Q: What does r²SCAN give for monoclinic CdP2Zn2 (space group C2/m)?
A: The density of states within about 0.4 eV of the Fermi level is 0.102 states/eV per atom.